First-principles data

monoclinic TaSbO$_5$ [P2/m] | PBE+U (remark: doubtful) | hole effective mass (harmonic mean over directions) 2.330 m0